| compound | space group | method | remark | alloy formation enthalpy from the Cm parent compounds W₃GeSi₅ and Mo₃GeSi₅ [meV atom⁻¹] |
|---|---|---|---|---|
| WMo₂GeSi₅ | #8 | rSCAN | doubtful: it includes the strain energy of another functional's geometry | -4.060 |